| formula | space group | case | functional | result |
|---|---|---|---|---|
| CdSiSb2 | P4/mmm | on the lattice of CuSiSb2 | DFT (PBEsol) | ⟨d_NN⟩ 2.890 Å; average Cd-site bond length (8 nearest neighbors) 3.063 Å |
| HfZrSn2Te8 | - | 2D form | DFT (PBEsol) | ⟨d_NN⟩ 2.880 Å; thickness t measured between outermost atomic centres 3.552 Å; lattice parameter a 7.828 Å; lattice parameter b 14.25 Å; average Te-site bond length (3 nearest neighbors) 2.918 Å |
| ScLuO3 | P3m1 | +2.4% biaxial strain in the (0001) plane, other dimensions held | DFT (PBEsol) | ⟨d_NN⟩ 2.165 Å; min. O–1NN distance 2.083 Å; longest O–neighbour distance in the first coordination sphere 2.850 Å |
| Pd2As | Cmc21 | +1.5% biaxial strain in the (001) plane, other dimensions held | DFT (r2SCAN) | ⟨d_NN⟩ 2.501 Å; min. As–1NN distance 2.484 Å; longest As–neighbour distance in the first coordination sphere 3.044 Å |
| Sr2HfTiO6 | Pmm2 | +3.6% shear strain between [001] and [010] | DFT (PBEsol) | ⟨d_NN⟩ 2.086 Å; min. Sr–1NN distance 2.659 Å; longest Sr–neighbour distance in the first coordination sphere 3.208 Å |
| VPtS2Se2 | - | 2D form, on the lattice of SnPtS2Se2 | DFT (PBEsol) | ⟨d_NN⟩ 2.443 Å; thickness t measured between outermost atomic centres 2.830 Å; average V-site bond length (6 nearest neighbors) 2.492 Å |
| cubic BaTiO3 | Pm-3m | +2% uniaxial strain along [001], other dimensions held | DFT (PBE) | ⟨d_NN⟩ 2.188 Å; min. O–1NN distance 2.014 Å; longest O–neighbour distance in the first coordination sphere 2.054 Å |
| ReSSe | - | 2D form | DFT (PBE) | ⟨d_NN⟩ 2.452 Å; thickness t measured between outermost atomic centres 3.425 Å; lattice parameter a 3.131 Å; average Re-site bond length (6 nearest neighbors) 2.493 Å |